DFT results

* TiCl₄ adsorbed on the clean Ni(111) surface, coverage 1.20 × 10¹⁴ cm⁻², molecular state: r²SCAN+rVV10 (remark: at best metastable, as a reacted form is lower in r2SCAN+rVV10) shortest Cl(adsorbate)-Ni(surface) bond length 2.35 Å, shortest Ti(adsorbate)-Ni(surface) bond length 2.10 Å, largest adsorption-induced change in Ti-Cl bond length 0.268 Å